crystal  symmetry  case  method  result
GaGe2Ni8  Immm, orthorhombic  -  DFT (PBEsol)  lowest optical phonon at the zone centre (negative if imaginary) 92.05 cm⁻¹
C8H6N2O2S4  P-1, triclinic  -  rVV10  formation energy -0.22 eV per atom
In12C2P3N  P1  +1.2% biaxial strain in the (001) plane  hybrid DFT (HSE06)  volume 20.8 Å³ per atom
SeV  Cmcm, orthorhombic  uniaxially strained by +3% along [010], zero transverse strain  DFT (PBEsol)  mean distance to the nearest neighbour 2.584 Å; shortest distance from V to its first shell of neighbours 2.584 Å; longest distance from V to its first shell of neighbours 2.591 Å